Q: What does GGA-PBEsol give for monoclinic KFeSe2 [C2/c, No. 15] (+0.75% (001) biaxial strain)?
A: The cell volume per atom is 26 Å³/atom.

Q: What does SevenNet-l3i5 (machine-learned potential) give for trigonal HfTi2N3 [P-3m1, No. 164]?
A: The elastic modulus C44 is 152.8 GPa, the ν (Hill average) is 0.289, the longitudinal wave velocity of the polycrystalline aggregate is 7.227 km/s, the transverse acoustic velocity vT in polycrystalline form is 3.934 km/s and the Debye temperature derived from elastic moduli is 599.7 K.